According to r2SCAN-D4//ωB97X-D3(BJ), the dissociative ionization channel e⁻ + In(O2CH) → O2CH⁺ + In + 2e⁻ (gas phase, rearranged cation) (remark: not checked against measurements) has a thermochemical threshold energy at 0 K of 12.05 eV.
At the PBE0-D3(BJ)//ωB97X-D3(BJ) level, the gas-phase dissociative electron attachment e⁻ + AlMe2Ph → AlMe2 + Ph⁻ (remark: not checked against measurements) shows a thermochemical threshold energy at 0 K of 2.93 eV.
According to ωB97M-V//ωB97X-D3(BJ), the gas-phase electron-impact dissociative ionization e + ZrF4(OH2) → ZrF4⁺ + H2O + 2e (remark: not checked against measurements) has a thermochemical threshold energy at 0 K of 14.51 eV.
According to r2SCAN meta-GGA, an O atom (bonded to 2 Ga and 1 Zn; 2.84 Å from the defect) at an O vacancy holding one H (charge -1; as H on metal; the missing O was bonded to 2 Ga and 2 Zn; nearest metals Ga at 1.8 Å, Zn at 2.6 Å, Zn at 2.8 Å, Zn at 3.3 Å and Zn at 3.4 Å) in amorphous gallium zinc oxide with an atomic Ga:Zn ratio of 1:2 (remark: such values missed their lab check; a learned potential made the glass; metals trap two of the electrons, and in HSE06 such forms are almost never as stable as charge +1; includes a lasting rearrangement of the glass) has a quadrupole coupling C_Q of ¹⁷O of 5.04 MHz and a field-gradient asymmetry η of 0.62.
According to one-shot HSE06 on r2SCAN+rVV10 orbitals and geometries, a freestanding Ga2O3 membrane with (001) faces and 2 cation layers, taken from the β polymorph (C2/m) (pristine surface, indexed using lattice parameters 12.2, 3.0 and 5.8 Å) (remark: not checked against measurements; the film left that phase as it relaxed, and what it became depends on the search; the k-mesh can miss a band edge) has an ionisation energy (mean of both faces) of 7.96 eV, an electron affinity (mean of both faces) of 4.83 eV and a computed band gap (counting any surface states) of 3.13 eV.
At the binary-encounter-Bethe (BEB) theory on Hartree-Fock orbitals with an ωB97M-V threshold level, gaseous Si(OH)(OMe)3 (name: hydroxytrimethoxysilane) (remark: not checked against measurements) shows an electron-impact ionization rate coefficient (Maxwellian electrons, kT = 2 eV) of 1.9e-16 m³/s, an electron-impact ionization rate coefficient (Maxwellian electrons, kT = 3 eV) of 1.9e-15 m³/s, an electron-impact ionization rate coefficient (Maxwellian electrons, kT = 5 eV) of 1.5e-14 m³/s and an electron-impact ionization rate coefficient (Maxwellian electrons, kT = 10 eV) of 9.3e-14 m³/s.
At the r2SCAN on r2SCAN+rVV10 geometries level, a Mo atom (in Cl4Mo; bonded to 4 Cl, and to O of the surface) of the adsorbed product of the step O-H* + MoCl5 → O-MoCl4* + HCl on hydroxylated (0001) surface of α-Al2O3 with a bridging OH density of 15.3 nm⁻² (adsorbed at an areal density of 0.73/nm²) (remark: the product may have lower forms; less sure, as electrons probably drifted into a level that the hole pulls down) shows a Bader charge of Mo (with the core hole, counting its charge) of 1.88 e, a local spin moment of Mo (with the core hole) of 0.83 μB and an adsorbate's gain of Bader electrons with the core hole (which overstates the charge transfer) of 0.46.
According to r2SCAN meta-GGA, Zr in the Σ5 (001) twist grain boundary of FCC Rh (site of lowest segregation energy, one solute atom per 0.72 nm²) has a shortest Zr-Rh distance from the solute of 2.76 Å, a Bader charge of the Zr solute of 1.76 e and a Voronoi volume of the Zr solute of 15.9 Å³.